Computed values

- Fe2Co3Ge in P-3m1, #164: r²SCAN lattice constant a 4.025 Å, lattice constant c 9.889 Å, density 8.643 g/cm³, mean distance to the nearest neighbour 2.453 Å, shortest distance between two atoms 2.439 Å
- CuAl2-type iron digermanide, Mn atom occupying a Fe lattice site, 1 of 8 replaced: GGA-PBEsol substitution energy 0.00 eV
- BaIrCu in C2/m, (100) surface, 21.2 Å film: r²SCAN work function 2.39 eV
- In4AlAs3Sb2 in Cm: PET-MAD-S 1.6 (machine-learned potential) elastic Debye temperature 233.7 K
- Ti5CuSb2 in C2/c, #15, Zn atom occupying a Cu lattice site, 1 of 4 replaced: r²SCAN substitution energy -0.46 eV
- Pt2Cu3 in P42/m, Au substituting for Pt, 1 in 12: OFR2 density of states within about 0.4 eV of the Fermi level 0.579 states/eV per atom
- Ni9Ga3B2C in P-3m1, #164: PET-OMat-S (machine-learned potential) formation energy -0.16 eV/atom
- Sc4Rh2AuCu in R-3m, #166, Co atom occupying a Cu lattice site, 1 of 4 replaced: r2SCAN+rVV10 density of states within about 0.4 eV of the Fermi level 0.572 states/eV per atom
- ScTi4In5 in P4/mmm, #123: r²SCAN (remark: doubtful) magnetic moment 0.14 μB/atom
- Ba3Sc2BiO9 in P-3m1, #164, neutral Sc-on-Ba antisite defect (site 1 of 2), 30-atom supercell: GGA-PBEsol mean outward shift of the defect site's first shell of neighbours -0.036 Å, largest shift of a host atom 1.124 Å
- RhCo in I41/amd, (001) surface, 12.9 Å film: PBEsol+DMFT largest lasting moment of a d shell in the paramagnet 1.398 μB, largest instantaneous moment of a d shell 1.854 μB, mass enhancement of the quasiparticles 2.537
- Mg4Zr5 in I4/mmm, #139, (1 0 0)-oriented surface, 4.7 Å thin film: r²SCAN surface energy 1.55 J/m2
- Ti4GeC2Bi in P-6m2, #187, (11-20)-oriented surface, 4.7 Å thin film: r²SCAN mean distance to the nearest neighbour 2.213 Å, distance between the film's outermost nuclei 4.356 Å, shortest distance between two atoms 1.984 Å
- Mo2Co3Pt4 in C2/m, #12: EAM (force field) bulk modulus 222 GPa
- Fe4Pt5Ni in P4/mmm, #123, Mn atom occupying a Pt lattice site (site 3 of 3), 10% Mn-doped: GGA-PBEsol density of states within about 0.4 eV of the Fermi level 1.085 states/eV per atom, spin polarisation near the Fermi level -21.20 %, net spin moment of the cell 29.67 μB, largest spin moment on one atom 3.276 μB
- Ta3CrSe8 in P-6m2, #187, neutral Se-site vacancy (site 4 of 4), 36-atom supercell: rVV10 (remark: not the ground state) density of states within about 0.4 eV of the Fermi level 0.598 states/eV per atom, spin polarisation near the Fermi level 15.15 %, net spin moment of the cell 6.179 μB, largest spin moment on one atom 2.301 μB